First-principles data

When the cesium samarium zinc telluride CsSmZnTe3 (space group #63) is calculated with r2SCAN, the crystal density is 5.34 g/cm³ and the energy relative to competing phases is -15 meV per atom. In the lab, CsSmZnTe3 (Cmcm) shows a density of 5.575 g/cm³ (orthorhombic, 153 K, calculated from X-ray cell).